Rb2In2As2O [P63/mmc] was studied in r2SCAN+rVV10, where its modulus of elasticity in shear equals 21 GPa and its Young's modulus (Y) equals 53 GPa.
hexagonal ReTiSi [P-62m] was studied in r2SCAN, where its modulus of elasticity in shear equals 143 GPa and its Young's modulus (Y) equals 358 GPa.
Within r2SCAN, a (105) slab of tetragonal RuMn4Ta5 [P4/mmm] (spin polarisation off) is found to have an electron work function of 4.7 eV.
Within derived from r2SCAN and from the RPA on formation and cohesion (on r2SCAN's orbitals), Ti2Rh6B [Fm-3m] is found to have a RPA heat of formation per unit volume of 8.17 kJ/cm³.
Within r2SCAN, perovskite RhCaO3 is found to have a total magnetic moment per atom of 0.2 μB per atom.
Within r2SCAN+U, orthorhombic V3MgO7 [Pnma] is found to have a theoretical electronic band gap of 2.2 eV.
triclinic RbH3P2O6 [P-1] was studied in HSE06, where its theoretical lowest direct bandgap equals 7.53 eV.
Mn3CoGe [P213] was studied in r2SCAN, where its V/N equals 13 Å^3/atom.